{"formula": "alpha-Zr", "sg": "P63/mmc", "case": "+2.4% uniaxial strain along [11-20], other dimensions held", "xc": "PET-OMat-S (machine-learned potential)", "elastic strain energy [meV atom⁻¹]": 5.186, "uniaxial tensile stress (negative in compression) [GPa]": 2.991}
{"formula": "Mg2Si", "sg": "Fm-3m", "case": "+2.4% uniaxial strain along [111], other dimensions held", "xc": "DFT-PBE", "elastic strain energy [meV atom⁻¹]": 4.205, "uniaxial tensile stress (negative in compression) [GPa]": 2.505}
{"formula": "cubic SeZn", "case": "+1% biaxial strain in the (001) plane", "xc": "DFT-r2SCAN", "elastic strain energy [meV atom⁻¹]": 1.221, "mean in-plane stress (negative in compression) [GPa]": 0.809}
{"formula": "rhombohedral Al4C3", "sg": "R-3m", "case": "+2.4% uniaxial strain along [0001]", "xc": "DFT (LDA)", "elastic strain energy [meV atom⁻¹]": 7.133, "uniaxial tensile stress (negative in compression) [GPa]": 8.335}
{"formula": "fluorite-type AuGa2", "case": "+3% biaxial strain in the (001) plane, other dimensions held", "xc": "vdW-DF-C09", "remark": "doubtful", "elastic strain energy [meV atom⁻¹]": 16.71}
{"formula": "Ge3Si", "sg": "P3m1", "case": "-1.5% biaxial strain in the (0001) plane", "xc": "PBE+D3(BJ)", "elastic strain energy [meV atom⁻¹]": 5.855, "mean in-plane stress (negative in compression) [GPa]": -2.878}
{"formula": "2H-CSi", "sg": "P63mc", "case": "+3% biaxial strain in the (0001) plane, other dimensions held", "xc": "EDIP (force field)", "elastic strain energy [meV atom⁻¹]": 32.47, "mean in-plane stress (negative in compression) [GPa]": 16.12}
{"formula": "cubic CdTe", "sg": "F-43m", "case": "+1.5% biaxial strain in the (001) plane", "xc": "revPBE+D3(BJ)", "elastic strain energy [meV atom⁻¹]": 1.544, "mean in-plane stress (negative in compression) [GPa]": 0.483}
{"formula": "2H graphite (C)", "case": "+2.4% biaxial strain in the (0001) plane, other dimensions held", "xc": "optB88-vdW", "elastic strain energy [meV atom⁻¹]": 36.36, "mean in-plane stress (negative in compression) [GPa]": 26.33}
{"formula": "BaCu2S2", "sg": "I4/mmm", "case": "-1.5% biaxial strain in the (001) plane", "xc": "PET-MAD-S 1.6 (machine-learned potential)", "elastic strain energy [meV atom⁻¹]": 3.547, "mean in-plane stress (negative in compression) [GPa]": -2.107}
{"formula": "AlGaO3", "sg": "R3m", "case": "+0.5% biaxial strain in the (0001) plane", "xc": "PET-OMat-S+D3(BJ) (machine-learned potential)", "elastic strain energy [meV atom⁻¹]": 0.489, "mean in-plane stress (negative in compression) [GPa]": 1.413}
{"formula": "delafossite AgInO2", "case": "+1.5% biaxial strain in the (0001) plane", "xc": "DFT-PBE", "elastic strain energy [meV atom⁻¹]": 3.268, "mean in-plane stress (negative in compression) [GPa]": 2.559}
{"formula": "hcp Ag", "case": "+1% biaxial strain in the (0001) plane", "xc": "PET-MAD-S 1.6 (machine-learned potential)", "elastic strain energy [meV atom⁻¹]": 1.625, "mean in-plane stress (negative in compression) [GPa]": 1.444}
{"formula": "MgZnO2", "sg": "R-3m", "case": "+4.5% biaxial strain in the (0001) plane", "xc": "PBE+D3(BJ)", "elastic strain energy [meV atom⁻¹]": 39.99, "mean in-plane stress (negative in compression) [GPa]": 13.36}
{"formula": "zinc-blende SZn", "sg": "F-43m", "case": "+3% uniaxial strain along [001], other dimensions held", "xc": "Stillinger-Weber (force field)", "elastic strain energy [meV atom⁻¹]": 5.185, "uniaxial tensile stress (negative in compression) [GPa]": 2.733}
{"formula": "B3 OZn", "case": "+2% biaxial strain in the (111) plane", "xc": "Tersoff (force field)", "elastic strain energy [meV atom⁻¹]": 6.501, "mean in-plane stress (negative in compression) [GPa]": 4.420}
{"formula": "ordered Ge0.25Si0.75", "sg": "P-4m2", "case": "+3.6% biaxial strain in the (110) plane", "xc": "GFN1-xTB (tight binding)", "elastic strain energy [meV atom⁻¹]": 21.04, "mean in-plane stress (negative in compression) [GPa]": 3.937}
{"formula": "AlSb", "sg": "F-43m", "case": "+3% biaxial strain in the (110) plane, other dimensions held", "xc": "PET-MAD-S 1.6 (machine-learned potential)", "elastic strain energy [meV atom⁻¹]": 19.57, "mean in-plane stress (negative in compression) [GPa]": 3.343}
{"formula": "α-alane (AlH3)", "case": "+1% biaxial strain in the (10-10) plane", "xc": "DFT-PBE", "elastic strain energy [meV atom⁻¹]": 0.472, "mean in-plane stress (negative in compression) [GPa]": 0.838}
{"formula": "tetragonal BaO2", "sg": "I4/mmm", "case": "+1.2% biaxial strain in the (001) plane", "xc": "vdW-DF2", "elastic strain energy [meV atom⁻¹]": 2.556, "mean in-plane stress (negative in compression) [GPa]": 1.812}
{"formula": "zinc-blende BP", "sg": "F-43m", "case": "-1.5% biaxial strain in the (111) plane", "xc": "PET-MAD-S 1.6 (machine-learned potential)", "elastic strain energy [meV atom⁻¹]": 7.598, "mean in-plane stress (negative in compression) [GPa]": -7.179}
{"formula": "rhombohedral BaO3Ti", "case": "+1.5% biaxial strain in the (0001) plane, other dimensions held", "xc": "DFT-PBEsol", "elastic strain energy [meV atom⁻¹]": 5.615, "mean in-plane stress (negative in compression) [GPa]": 4.690}
{"formula": "ScAlN2", "sg": "P-4m2", "case": "-2.4% biaxial strain in the (001) plane, other dimensions held", "xc": "DFT-PBEsol", "elastic strain energy [meV atom⁻¹]": 16.84, "mean in-plane stress (negative in compression) [GPa]": -9.517}
{"formula": "ordered Sc0.5In0.5N", "sg": "P4/mmm", "case": "-3% biaxial strain in the (001) plane", "xc": "DFT-r2SCAN", "elastic strain energy [meV atom⁻¹]": 29.04, "mean in-plane stress (negative in compression) [GPa]": -13.52}